GGA-PBEsol predicts that tetrahedrite Cu$_{12}$Sb$_{4}$S$_{13}$ has a calculated band-gap energy of 0.0 eV.
r2SCANh predicts that AuHf$_{2}$ (I4/mmm, tetragonal) has a formation energy of -0.5 eV/atom.